Computed values

## AgAl5 [P4/mmm], neutral Al vacancy (site 3 of 3), 24-atom cell
HSE06 results
mean density of states in a window of roughly ±0.4 eV centred on E_F: 0.344 states/eV per atom

## B2 RhIn
MS1 results
mean density of states in a window of roughly ±0.4 eV centred on E_F: 0.507 states/eV per atom

## CaSc2Cu9 [C2/m], neutral Sc_Cu (site 3 of 3), supercell size: 36 atoms
LDA results
remark: doubtful: the k-mesh, or the interpolation on it, may be too coarse
mean density of states in a window of roughly ±0.4 eV centred on E_F: 0.645 states/eV per atom

## Mg3Pd4Al [I4/mmm], neutral V_Al, supercell size: 32 atoms
GGA-PBEsol results
mean density of states in a window of roughly ±0.4 eV centred on E_F: 0.365 states/eV per atom

## La2MnGaO6 [R-3]
GGA-PBEsol results
mean density of states in a window of roughly ±0.4 eV centred on E_F: 0.191 states/eV per atom
spin polarisation of the electronic states near the Fermi level: 82.85 %
maximum site-projected spin moment: 3.310 μB

## Sn2Si5C [Pm], As_C, 1 of 4 replaced
r²SCAN results
mean density of states in a window of roughly ±0.4 eV centred on E_F: 0.177 states/eV per atom

## Ta9Pd25Si2 [C2], far configuration
LDA results
mean density of states in a window of roughly ±0.4 eV centred on E_F: 0.521 states/eV per atom

## Ti5Co2 [P-1], Sc_Ti (12-fold site), 1 of 20 replaced
HSE06 results
remark: doubtful: the cell isn't fully relaxed
mean density of states in a window of roughly ±0.4 eV centred on E_F: 0.422 states/eV per atom

## CaYPd6 [P-6m2], neutral Ca_Pd (site 2 of 2), supercell size: 24 atoms
GGA-PBEsol results
mean density of states in a window of roughly ±0.4 eV centred on E_F: 0.400 states/eV per atom

## Sr3Pt [P6322]
LDA results
remark: doubtful: the average over energy may be far from the value at the Fermi level itself, and can even change the other way
mean density of states in a window of roughly ±0.4 eV centred on E_F: 0.611 states/eV per atom

## PtSnTa2Se8 [P3m1], neutral V_Ta (site 1 of 2), supercell size: 36 atoms
OFR2 results
mean density of states in a window of roughly ±0.4 eV centred on E_F: 0.358 states/eV per atom

## ScNi3B2 [Imma], neutral V_Ni (4-fold site), supercell size: 36 atoms
GGA-PBEsol results
mean density of states in a window of roughly ±0.4 eV centred on E_F: 0.531 states/eV per atom